When the (105) surface of SmCo2Si2 in I4/mmm (no spin) is calculated with DFT-PBEsol, the γ$_{surf}$ is 2.03 J/m^2.

When Li2CdSnS4 in Pmn21 is calculated with a calculation of effective masses (r2SCAN on HSE06+D3's structure, without spin-orbit coupling), the magnitude of the exchange splitting of the conduction band edge is 0.00 eV, the splitting between the lowest and next conduction bands at the conduction band minimum is 0.61 eV, the minimum splitting between the top two valence bands near the VBM is 0.00 eV, the m$_{h}$* along the lightest direction is 1.67 m_0, the effective hole mass m$_{h}$* along the direction of largest mass is 1.84 m_0 and the abs(E$_{v}$↑ − E$_{v}$↓) is 0.00 eV.

When hexagonal CaCd$_{4}$O$_{5}$ in P-6m2 is calculated with DD-RSH-CAM with spin-orbit coupling, the calculated band gap is 2.11 eV.

We ran r2SCAN+rVV10 on trigonal Y$_{3}$H$_{2}$ in P-3m1 and found that its formation energy per atom is -0.41 eV atom⁻¹.

We ran DFT-HSE06 on triclinic Mg$_{7}$PtV$_{8}$O$_{16}$ in P-1 and found that its largest local moment is 2.16 Bohr magnetons, its spontaneous magnetization is 0.00 T and its energetic preference for ferromagnetism over the lowest-lying alternative ordering is -218 meV per magnetic atom.

We ran DFT-r2SCAN on a (001)-oriented monoclinic Hf$_{4}$Co$_{2}$In$_{5}$ surface in P2/m and found that its γ$_{surf}$ is 1.31 J/m^2.

We ran r2SCANh on orthorhombic HfZr$_{2}$N$_{4}$ in Pnma and found that its calculated E$_{g}$ (direct) is 0.65 eV, its bandgap calculated with spin–orbit coupling (SOC) is 0.65 eV, its mass density is 8.50 g/cc and its energy above the convex hull of competing phases is 53 meV per atom.

When rhombohedral Li$_{2}$Y$_{2}$Zn$_{15}$ in R-3m is calculated with DFT-r2SCAN, the mean atomic volume is 15.5 A^3/atom.

We ran DFT-r2SCAN on a (001)-oriented orthorhombic BaCu$_{3}$O$_{4}$ surface in Cmmm and found that its hydrogen adsorption energy calculated with the r²SCAN functional is -0.44 eV.

In experiments on MnMoO4 (C2/m), the density is 4.05 g/cm³. When alpha-MnMoO$_{4}$ is calculated with r2SCAN+U+rVV10, the mass density is 4.19 g/cc and the energy above the convex hull of competing phases is 48 meV per atom.

When a (100)-oriented triclinic Fe$_{3}$Ga$_{4}$Si surface in P-1 is calculated with DFT-r2SCAN, the γ$_{surf}$ is 1.10 J/m^2.

When Ni on Si's site in 4H-SiC in P63mc is calculated with r2SCAN, against HSE06's band edges, the donor energy level below the bottom of the conduction band is 2.30 eV, the acceptor charge transition level referenced to the VBM is 1.26 eV and the distance of the deepest charge transition level from the closer band edge is 1.26 eV.